DFT results

[MACE-MPA-0 (machine-learned potential)] HfNbSi4C6 [Cm, No. 8]: volume = 11.9 Å³/atom
[LDA (VWN)] Os4Pd5 [I4/mmm]: calculated band gap = 0.00 eV
[PET-OMat-S (machine-learned potential)] Pb2CaNSb [P4/mmm, No. 123]: shear modulus (Hill average) = 22.60 GPa, Young's modulus (Hill average) = 59.62 GPa, elastic constant C11 = 79.87 GPa, elastic constant C12 = 39.37 GPa, elastic constant C13 = 37.81 GPa, elastic constant C33 = 107.8 GPa
[HSE06 hybrid DFT] Mg3P2O8 [Cmce, No. 64], (001) plane strained biaxially by +2%: calculated smallest direct gap = 7.211 eV